SnGe₂SiO₈ [Pmmm, #47]
functional: rigid-ion Morse (force field)
remark: doubtful: the cell and its end members may not have kept one structure
excess enthalpy over a mechanical mixture of Pmmm Ge₃SiO₈ and Pmmm Sn₃SiO₈: 37.35 meV per atom